Ba2Mg2Sb2O [P63/mmc]; DFT (PBEsol); volume per atom 27.8 A^3/atom
CsYSeTe [R3m]; r2SCAN meta-GGA; volume per atom 36.0 A^3/atom
Ba2SrTiSn2O9 [P-3m1]; r2SCAN meta-GGA; volume per atom 13.4 A^3/atom
Sr2BiInS5 (strontium bismuth indium sulfide) [Cmc21]; r2SCAN meta-GGA; volume per atom 25.4 A^3/atom